Computed values

Crystal; Space group; Theory; Heat of formation [eV/atom]
tetragonal C1 Ir1 Pd1 Y2; P4/mmm; r2SCAN meta-GGA; -0.79
HfWSi2C4; P3m1; r2SCAN meta-GGA; 0.01